First-principles data

Ca3Sc2HfAs6 (#12), (010) surface, 17.7 Å film by HSE06 hybrid DFT → computed band-gap energy 0.00 eV
fcc Au, scandium at a substitutional site, 1 in 27 by GGA-PBEsol → DOS within ~0.4 eV of EF 0.336 states/eV per atom
MgHgZnTe3 (#8), (010) surface, 8.9 Å film by BEEF-vdW → computed band-gap energy 1.54 eV
wurtzite-derived Mg2PN3, antimony atom occupying a magnesium lattice site, 12.5% Sb by HSE06 hybrid DFT → a 9.768 Å, b 5.736 Å, lattice constant c 4.835 Å, ⟨dNN⟩ (dopant site, 4-fold coordination) 2.438 Å, relative change in volume per atom 5.033 %
RbKCaH4 (#107), (100) surface, 11.0 Å film by HSE12s → VBM depth below vacuum 4.66 eV
B20 CoSi (#198), molybdenum atom occupying a cobalt lattice site, 1 in 16 by r2SCAN meta-GGA → a 4.427 Å, ⟨dNN⟩ (dopant site, 13-fold coordination) 2.597 Å, relative change in volume per atom 3.014 %
Zr3IrRhAuZn3 (P3) by r2SCAN meta-GGA → DOS within ~0.4 eV of EF 0.574 states/eV per atom
Sc6Sn2O (#164) by AM05 → DOS within ~0.4 eV of EF 1.097 states/eV per atom
Ru3CoNi2Al6 (#139) by DFT-LDA → DOS within ~0.4 eV of EF 0.284 states/eV per atom
Nb4NiAs (#124), neutral arsenic monovacancy, 24-atom cell by GGA-PBEsol → DOS within ~0.4 eV of EF 1.023 states/eV per atom
Y2ZnAl3 (Fmmm), neutral Y vacancy (next to 8 Al, 2 Y and 4 Zn), 36-atom cell, from the pure elements by GGA-PBEsol (remark: doubtful) → defect formation energy 3.21 eV
Co4Cu (#166), (10-11) surface, 8.5 Å film by DFT-LDA (remark: doubtful: it includes the strain energy of another functional's geometry) → surface energy γ 3.33 J/m²
PdZn3 (I4/mmm), (100) surface, 5.7 Å film by r2SCAN meta-GGA → computed band-gap energy 0.00 eV
RbTlS (#12), (110) surface, 12.6 Å film by PET-OMat-S+D3(BJ) (machine-learned potential) → surface energy γ 0.27 J/m²
Hg8STe7 (#42), neutral mercury monovacancy (site 1 of 4), 32-atom cell, from the pure elements by r²SCAN+D4 (remark: doubtful: it includes the strain energy of another functional's geometry) → defect formation energy 1.56 eV
TaMn2Si (Fm-3m) by OFR2 → DOS within ~0.2 eV of EF 0.724 states/eV per atom, avg. Fermi velocity vF 2.420 10⁵ m/s, spin polarization P close to the Fermi level -84.74 %, highest spin magnetic moment among all atomic sites 0.595 μB